Calculated properties

Formula; Case; Theory; Remark; Result
clean (100)-oriented TiN surface; "reaction MoCl5 → MoCl5* (between the inhibitors) at a full inhibitor layer of 1-hexyne (bound by BuCCH → C6H9* + ½ H2; 5.6 per nm²), 1.78 nm² supercell, gas pressure 10 Pa"; transition-state theory on r²SCAN+rVV10; "not checked against measurements; from a constrained structure, not a true saddle; the adsorbed precursor is ionized, so this holds only at about one per cell; the inhibitors move aside, over an unknown barrier; the top may be a constrained point on the way into the layer; with estimated vibrations"; "log10 of the forward prefactor in s⁻¹ at 400 °C, with the adsorbed state as the initial state 12.2; log10 of the rate constant from the adsorbed state in s⁻¹ at 400 °C 5.7"
H-transfer step from adsorbed CH3N(C)CHCH(O)N(CH)CH3 to the Co(0001) surface, CH3N(C)CHCH(O)N(CH)CH3* → CH3N(C)CH(O)CHN(C)CH3* + H*; -; rev-vdW-DF2; -; "breaking C-H bond distance at the TS 1.50 angstrom; modulus of the imaginary harmonic frequency of the transition structure on a rigid slab 654 cm-1; Q_ads^TS (Bader, net) -1.51 e; zero-point energy correction to the forward activation energy -0.11 eV"
gas-phase dissociative electron attachment e⁻ + AcOnBu → CH3C(O)OCH2⁻ + nPr; parent molecule: butyl acetate; r²SCAN-D4//ωB97X-D3(BJ); not checked against measurements; thermochemical threshold at 0 K 2.99 eV
orthorhombic (Pca2_1) ZrO2(001) ferroelectric capacitor with Mo(110) electrodes at zero bias; monodomain film of 8 cation layers, body-centered cubic molybdenum strained to match it, abrupt interfaces, cubic fluorite as the nonpolar reference; RPBE on r²SCAN+rVV10 geometries; not checked against measurements; normal component of the electric field within the film (negative if directed against the polarisation) -1.1 MV/cm
CH3CH2C adsorbed on Co/Si-terminated CoSi(100); -; rev-vdW-DF2; -; "minimum bond length from adsorbed-species carbon to surface silicon 1.82 angstrom; minimum bond length from adsorbed-species carbon to surface cobalt 2.17 angstrom; C–C bond length in the adsorbate 1.52 angstrom; longest carbon-hydrogen bond length in the adsorbate 1.14 angstrom"
4H-CSi; P_Si, 4H polytype, charge +1, on the Si site with 4 C at 1.88 to 1.89 Å, atom: Si with 4 C at 1.87 to 1.92 Å, 3.1 Å from the defect; r²SCAN; -; "ground-state q_Bader(Si) 2.73 e; Δq_Bader(Si) relative to the pristine bulk -0.01 e"
the 180° domain wall on (21-30) in wurtzite CuI; an IDB* with a kink every 2½ cells, whose step moves those kinks, at -3% biaxial strain across the polar axis; r²SCAN; "not checked against measurements; a lower form on the path isn't counted"; domain wall energy -8.6 mJ/m²
a-HfO2 with an OH site density of 6.7 sites/nm²; reaction O-H* + InMe3 → O-InMe2* + CH4 (InMe3 = trimethylindium), 1.19 nm² supercell, gas pressure 10 Pa; transition-state theory on ωB97M-V//r²SCAN+rVV10; "r2SCAN+rVV10 missed its lab check on sticking probabilities; one patch of a glass that a learned potential made"; "lg(r_net / s⁻¹) per site, competing pathways excluded, T = 150 °C 4.3; lg(r_net / s⁻¹) per site, competing pathways excluded, T = 250 °C 3.9; lg(r_net / s⁻¹) per site, competing pathways excluded, T = 350 °C 3.2; lg(r_net / s⁻¹) per site, competing pathways excluded, T = 450 °C 2.6"